First-principles data

- Ag2BrCl2Li (space group P3m1, #156), (11-20)-oriented surface, 7.7-Å-thick slab: HSE06 calculated Eg 3.4 eV
- Al4P2AsSb (space group Cm), (010) surface, 10.1 Å film: PBE+D4 calculated Eg 0.7 eV
- MoSSe3W (space group P3m1, #156), neutral selenium vacancy (V_Se) (site 1 of 3), supercell size: 24 atoms, reference: pure elements: PET-OMat-S+D3(BJ) (machine-learned potential) E_form 3.1 eV
- ordered In0.25Al0.75N (space group Cm, #8), (010)-oriented surface, 6.4-Å-thick slab: HSE06@PBE electron affinity 3.5 eV
- ordered Sc0.5Al0.5N (space group P-3m1, #164), tin-for-scandium substitution (Sn_Sc) (site 1 of 2), site fraction 1/12: r²SCAN a 3.024 Å, length of lattice vector c 14.90 Å, avg. dopant–NN distance (6 neighbors) 2.189 Å, relative variation of the volume per atom 0.184 %
- CuTiGe (space group Cmcm), (100) surface, 7.5 Å film: GGA-PBE electron work function 4.1 eV
- MgO, neutral oxygen vacancy (V_O), Mg-rich limit, 54-atom supercell: GGA-PBE E_form 1.2 eV
- Al2AsBi (space group P3m1, #156), neutral arsenic on the aluminum site (As_Al) (next to 1 As and 3 Bi), 36-site supercell: GGA-PBE mean radial displacement of the defect's first coordination shell (positive outward) 0.119 Å, largest displacement magnitude among host-lattice atoms 0.203 Å
- FeHSe2 (space group Pnnm, #58): LDA maximum atom-resolved spin moment 0.745 μB
- NbO5Ta (space group Cm, #8), (010)-oriented surface, 5.8-Å-thick slab: vdW-DF-C09 (remark: doubtful: it includes the strain energy of another functional's geometry) surface energy 0.9 J/m²
- wurtzite SiGe (space group P63mc), neutral Si-on-Ge antisite, 36-atom cell, Si-rich: LDA (remark: doubtful: it includes the strain energy of another functional's geometry) E_form 0.1 eV
- Br6CdGe (space group R3, #146), free-standing 2D crystal, 3-layer slab: LDA calculated Eg 1.2 eV
- gamma-Ir2Zn11, nickel-for-iridium substitution (Ni_Ir), site fraction 1/4: GGA-PBEsol density of states N(E) averaged over approximately EF ± 0.4 eV 0.254 states/eV per atom
- PTa (space group I41md, #109): PET-MAD-S 1.6+D3(BJ) (machine-learned potential) cell volume per atom 15 Å^3/atom
- SnGe4Se2Te3 (space group Cm): PET-OMat-S (machine-learned potential) enthalpy of formation -0.2 eV atom⁻¹
- In2NP (space group P3m1, #156), (11-20)-oriented surface, 7.8-Å-thick slab: WC (remark: doubtful: it includes the strain energy of another functional's geometry) surface energy 0.5 J/m²